Calculated properties

HSE06+D3(BJ) run on beta-germanium nitride (0001) (P63/m, hexagonal), 7.8 Å film finished: valence band maximum below the vacuum level = 6.75 eV
DFT-PBE run on alpha-quartz silica (10-10), 10.0 Å film finished: valence band maximum below the vacuum level = 7.81 eV; vs experimental value: SiO2 (amorphous): ionisation energy = 9.4 eV
DFT-PBE run on wurtzite gallium nitride (10-10), 11.2 Å film finished: valence band maximum below the vacuum level = 5.67 eV; vs experimental value: GaN (P63mc): ionisation energy = 7.5 eV (p-type; sum of electron affinity and band gap)
HSE06+D3(BJ) run on HgCd2S2Se (P3m1), (11-20) surface, 8.4 Å film finished: valence band maximum below the vacuum level = 6.32 eV
revPBE+D3(BJ) run on ordered ZnS0.5Se0.5 (11-20) (P3m1, trigonal), 9.9 Å film finished: valence band maximum below the vacuum level = 5.82 eV
HSE06@PBE run on BaCdFSb (100) (P4/nmm, tetragonal), 6.8 Å film finished: valence band maximum below the vacuum level = 3.47 eV
SCAN run on ordered MoS1.5Se0.5 (Pm, monoclinic), 2D sheet, 1 layer (remark: doubtful) finished: valence band maximum below the vacuum level = 6.24 eV
HSE06@PBE run on AlAs3Ga2 (110) (Cmc21, orthorhombic), 11.8 Å film finished: valence band maximum below the vacuum level = 5.49 eV
HSE06@PBE run on InNaSe2 (11-20) (R-3m, rhombohedral), 4.0 Å film finished: valence band maximum below the vacuum level = 6.19 eV
HSE06@PBE run on tin monoxide (SnO) (Pmn21, orthorhombic), 2D sheet, 1 layer finished: valence band maximum below the vacuum level = 6.03 eV; vs experimental value: SnO (P4/nmm): ionisation energy = 4.65 eV (film, p-type, measured in air, photoelectron spectroscopy in air)
DFT-PBEsol run on wurtzite CdSe (P63mc), (11-20) surface, 6.4 Å film finished: valence band maximum below the vacuum level = 5.84 eV; vs experimental value: CdSe (P63mc): ionisation energy = 6.65 eV
DFT (LDA) run on GeSnSSe (R3m), (11-20) surface, 6.0 Å film finished: valence band maximum below the vacuum level = 4.65 eV
PBE+D4 run on Sb2SeTe2 (R-3m, rhombohedral), 2D sheet, 2 layers finished: valence band maximum below the vacuum level = 5.50 eV
revTPSS run on W2MoTeS3Se2, sheet (remark: doubtful) finished: valence band maximum below the vacuum level = 5.05 eV
DFT-r2SCAN run on CGe3 (11-20) (R3m, rhombohedral), 7.3 Å film finished: valence band maximum below the vacuum level = 4.42 eV
DFT (LDA) run on Al3P2As (Pmn21), (100) surface, 7.9 Å film finished: valence band maximum below the vacuum level = 5.72 eV